formula, symmetry, case, functional, energy relative to the unstrained structure [meV/atom], mean in-plane stress (negative in compression) [GPa]
Au2PPbSb, Amm2, under biaxial strain of +3% in the (001) plane, SevenNet-l3i5 (machine-learned potential), 2.053, 0.321